DFT results

Crystal & Symmetry & Case & Functional & Remark & Result \\
\hline
amorphous Al2O3 on an amorphous SiO2 substrate & - & Al atom (bonded to 5 O at 1.79 to 1.99 Å; 5.6 Å into the amorphous Al2O3 from the interface) in a stack & PBEsol ΔSCF on HSE06 geometries & atoms' shifts narrowly missed their lab check; one small model of the interface; the frozen core made Al's shifts 12% off in test molecules & aluminum 2p binding energy minus its average over the interior of the amorphous Al2O3 layer 0.13 eV; initial-state Al 2p CLS (vs. a-Al2O3 interior average) 0.16 eV; total minus initial-state Al 2p core-level shift (both relative to the mean line inside the amorphous Al2O3) -0.03 eV \\
GaN(0001) with an overlayer of Al2O3 & - & Al atom (bonded to 5 O at 1.76 to 2.20 Å; 3.9 Å into the amorphous Al2O3 from the interface at the N face (000-1) of GaN) in a stack & r²SCAN ΔSCF on HSE06 geometries & atoms' shifts narrowly missed their lab check; one small model of the interface; the glass has partly ordered; the frozen core made Al's shifts 12% off in test molecules & aluminum 2p binding energy minus its average over the interior of the amorphous Al2O3 layer 0.27 eV \\
diamond cubic Si & Fd-3m & Al on Si's site next to interstitial C, charge -1, atom: Al with 5 Si at 2.43 to 3.09 Å, part of the defect & r²SCAN ΔSCF & such values missed their lab check, which had only other elements; one k-point can split like atoms by about 0.3 eV & ΔEB(Al 2p) relative to Al_Si (q = -1) 0.78 eV; initial-state term of ΔEB(Al 2p) (reference: Al on the Si site, defect charge -1) 0.82 eV; final-state screening term in ΔEB(Al 2p) relative to Al_Si(q = -1) -0.04 eV \\
Al1 N1 & - & indium-on-aluminum substitution, charge 0, atom: Al with 4 N at 1.89 to 1.92 Å, 5.0 Å from the defect & PBEsol ΔSCF on r²SCAN geometries & such values missed their lab check, which had only other elements & Al 2p core-level shift relative to the perfect crystal 0.08 eV \\
corundum (Al2O3) & - & defect pair of an oxygen vacancy and the hydrogen interstitial, charge +1, atom: Al with 5 O at 1.84 to 1.95 Å and 1 H at 1.91 Å, 1.9 Å from the defect & r²SCAN ΔSCF & such values missed their lab check, which had only other elements; the H fills the vacancy & Al 2p core-level shift relative to the perfect crystal 0.52 eV; Al 2p initial-state CLS vs. defect-free bulk 0.65 eV; ΔEB(Al 2p) due to final-state effects (vs. the pristine host) -0.13 eV \\
Hf1 O4 Zr1 & Pc & defect pair of an aluminum-on-zirconium substitution and a silicon-on-hafnium substitution, polar orthorhombic phase, Hf and Zr in alternate (001) planes, charge -1, atom: Al with 6 O at 1.90 to 2.10 Å, part of the defect & HSE06 ΔSCF on r²SCAN geometries & such values missed their lab check, which had only other elements & ΔEB(Al 2p) relative to Al_Hf (q = -1) -0.18 eV \\
m-HfO2 & - & defect pair of an aluminum-on-hafnium substitution and an oxygen vacancy, charge +1, on the O site with 3 Hf at 2.04 to 2.14 Å, atom: Al with 5 O at 1.83 to 2.06 Å, part of the defect & HSE06 ΔSCF on r²SCAN geometries & such values missed their lab check, which had only other elements & ΔEB(Al 2p) relative to Al_Hf (q = -1) 0.46 eV \\
Al2O3 on gallium-terminated (001) GaSb & - & Al atom (bonded to 6 O at 1.86 to 2.06 Å; 5.2 Å into the amorphous Al2O3 from the interface) in a stack & HSE06 ΔSCF & atoms' shifts narrowly missed their lab check; one small model of the interface; the frozen core made Al's shifts 12% off in test molecules & aluminum 2p binding energy minus its average over the interior of the amorphous Al2O3 layer -0.41 eV \\